Compound; Symmetry; Method; Maximum local magnetic moment [Bohr magnetons]; μ_0M [T]; Energy by which FM order is favored over the best competing order [meV per magnetic atom]
Ag2CoAlF7; C2/c; r2SCAN+U; 2.65; 0.00; -5